Calculated properties

According to RPBE//rev-vdW-DF2, ring cleavage of surface-bound cyclo[CCCH(O)CHCHCH] to give the open-chain species CCHCHCHCH(C)O* on Ru(10-11) (remark: not checked against measurements) has a reaction energy (each species adsorbed separately) of -0.33 eV.
At the r2SCAN+rVV10 level, C on S's site in free-standing monolayer WS2 (2H) under 4% biaxial tension (remark: a lower bound, as the guest's own compounds aren't counted; not checked against measurements) shows a formation energy when neutral (W-rich, with C from graphite) of 2.58 eV and a formation energy when neutral (S-rich, with C from graphite) of 3.77 eV.
According to transition-state theory on rev-vdW-DF2//r2SCAN+rVV10, H2 adsorbed on Si(100)-(2×1), with one H on each dimer atom, carrying the product of MoO2Br2 → MoOBr2(H)* + O* (with what it took from the surface in brackets) (1.18 nm² cell, gas at 10 Pa) (remark: not checked against measurements) has a log10 of the equilibrium fractional coverage by the intact molecule, ignoring reactions (250 °C) of -7.2.
According to transition-state theory on optB88-vdW//r2SCAN+rVV10, the reaction O-H* + Ge2H6 → O-GeH2(GeH3)* + H2 on amorphous Si2N2O with 1.7 NH2, 3.4 OH and 3.4 NH per nm² (1.18 nm² cell, gas at 10 Pa) (remark: r2SCAN+rVV10 missed its lab check on sticking probabilities; its edge-sharing tetrahedra may be unusually reactive; one patch of a glass that a learned potential made; the slab has a lower form; with estimated vibrations) has a log10 of the net rate per site in s⁻¹, ignoring competing reactions (150 °C) of -13.7, a log10 of the net rate per site in s⁻¹, ignoring competing reactions (250 °C) of -11.3, a log10 of the net rate per site in s⁻¹, ignoring competing reactions (350 °C) of -9.6 and a log10 of the net rate per site in s⁻¹, ignoring competing reactions (450 °C) of -8.3.
At the HSE06 on r2SCAN geometries level, an O atom (bonded to 1 In, 1 Ga and 1 Zn; 2.85 Å from the defect) at an O vacancy holding one H (charge +1; as H on metal; the missing O was bonded to 1 In, 1 Ga and 1 Zn; nearest metals Ga at 1.6 Å, Zn at 2.1 Å, In at 2.5 Å, Zn at 3.0 Å and In at 3.6 Å) in amorphous InGaZnO4 of low density (5.24 g/cm³) (remark: such values missed their lab check; a learned potential made the glass) shows a quadrupole coupling C_Q of ¹⁷O of 5.64 MHz.
According to DFT-HSE06, a Si dangling bond (three C back bonds) near the interface of SiO2 with the polar faces of 4H-SiC (0.8 Å into the 4H-SiC from interface 1, the Si face, (0001), of 4H-SiC against SiO2, total charge 0, reaction: Si-H → bare Si + H in a nearby bond) (remark: one path at one site in one model; the bonds that change differ from those named; an end point may not be fully relaxed; the path dips below its end; the reactants have a lower arrangement; this method missed its lab check) has a reaction energy (final less initial state) of 2.14 eV.
At the r2SCAN+rVV10 level, a free-standing (100) slab of monoclinic (P21/c) HfO2 with 8 cation layers (adsorbate-free) (remark: not checked against measurements; the k-mesh can miss a band edge) shows an ionisation energy (mean of both faces) of 7.56 eV, an electron affinity (mean of both faces) of 3.37 eV and a computed band gap (counting any surface states) of 4.19 eV.
According to DFT-r2SCAN, monoclinic (P21/c) ZrO2 with Ca on 3.12% of the cation sites and Mo on 3.12% of the cation sites (stress-free, one quasi-random Zr30CaMoO64 cell) (remark: not checked against measurements) has an energy relative to the polar Pca21 phase of -43.3 meV per formula unit.